Simulation summary

## reaction Ta(N(CH3)2)5(g) + 3 Al(CH3CH(CH2)CH3)3(g) → Al3Ta(s) + 9/2 CH3CH(CH3)CH3(g) + 9/2 CH3C(CH2)CH3(g) + 5 CH3NCH2(g) + 5/2 H2(g)
optB88-vdW//rev-vdW-DF2 results
remark: this method missed its lab check, putting depositions too far uphill
electronic reaction energy: 6.45 eV
reaction free energy with each gas at 1 bar (200 °C): -3.64 eV
reaction free energy with each gas at 1 bar (300 °C): -5.51 eV
reaction free energy with each gas at 1 bar (400 °C): -7.36 eV

## reaction Ru(C2H5)Cp(CO)2(g) + 7 (CH3)2NNH2(g) → Ru(s) + 7 CH3NCH2(g) + 7 HCN(g) + 2 CO(g) + 12 H2(g)
rev-vdW-DF2 results
remark: this method missed its lab check, putting depositions too far uphill
electronic reaction energy: 14.78 eV
reaction free energy with each gas at 1 bar (200 °C): -2.59 eV
reaction free energy with each gas at 1 bar (300 °C): -5.46 eV
reaction free energy with each gas at 1 bar (400 °C): -8.37 eV